Computed values

At the HSE12s level, the (110) facet of CdS2Zn [I-42d] (7.9 Å film) shows a VBM depth below vacuum of 6.78 eV.